Pd6Cu5Se [Immm]; DFT-r2SCAN; plasma frequency 3.12 eV; √⟨v_F²⟩ 3.96 ×10⁵ m/s; figure of merit ρ_0λ 21.0 ×10⁻¹⁶ Ω m²; minimum plasma frequency 2.85 eV; maximum plasma frequency 3.52 eV; resistivity × MFP along the best axis 17.1 ×10⁻¹⁶ Ω m²
Pt3Cu4 [Imm2, No. 44]; DFT-r2SCAN; plasma frequency 5.10 eV; √⟨v_F²⟩ 4.78 ×10⁵ m/s; figure of merit ρ_0λ 10.3 ×10⁻¹⁶ Ω m²; minimum plasma frequency 3.50 eV; maximum plasma frequency 6.39 eV; resistivity × MFP along the best axis 6.38 ×10⁻¹⁶ Ω m²
BaNi2P4 [Immm, No. 71]; DFT-r2SCAN; plasma frequency 3.46 eV; √⟨v_F²⟩ 5.45 ×10⁵ m/s; figure of merit ρ_0λ 23.2 ×10⁻¹⁶ Ω m²; minimum plasma frequency 3.07 eV; maximum plasma frequency 4.06 eV; resistivity × MFP along the best axis 17.0 ×10⁻¹⁶ Ω m²
CaZr4Rh5 [P4/mmm]; DFT-r2SCAN; plasma frequency 4.51 eV; √⟨v_F²⟩ 4.62 ×10⁵ m/s; figure of merit ρ_0λ 11.8 ×10⁻¹⁶ Ω m²; minimum plasma frequency 4.26 eV; maximum plasma frequency 4.63 eV; resistivity × MFP along the best axis 10.7 ×10⁻¹⁶ Ω m²
Zr2SiSb3 [P-4m2, No. 115]; DFT-r2SCAN; plasma frequency 3.42 eV; √⟨v_F²⟩ 6.28 ×10⁵ m/s; figure of merit ρ_0λ 27.4 ×10⁻¹⁶ Ω m²; minimum plasma frequency 1.78 eV; maximum plasma frequency 4.00 eV; resistivity × MFP along the best axis 20.3 ×10⁻¹⁶ Ω m²
Pd2VTe4 [C2/m, No. 12]; DFT-r2SCAN; plasma frequency 3.12 eV; √⟨v_F²⟩ 4.00 ×10⁵ m/s; figure of merit ρ_0λ 22.0 ×10⁻¹⁶ Ω m²; minimum plasma frequency 2.40 eV; maximum plasma frequency 3.75 eV; resistivity × MFP along the best axis 16.2 ×10⁻¹⁶ Ω m²
La2Pt3AuGe4 [P-4m2, No. 115]; DFT-r2SCAN; plasma frequency 4.77 eV; √⟨v_F²⟩ 6.31 ×10⁵ m/s; figure of merit ρ_0λ 14.1 ×10⁻¹⁶ Ω m²; minimum plasma frequency 3.49 eV; maximum plasma frequency 5.30 eV; resistivity × MFP along the best axis 11.7 ×10⁻¹⁶ Ω m²
GdCu4Au [F-43m, No. 216]; DFT-r2SCAN; plasma frequency 3.95 eV; √⟨v_F²⟩ 4.24 ×10⁵ m/s; figure of merit ρ_0λ 15.2 ×10⁻¹⁶ Ω m²; transport spin polarisation -5 %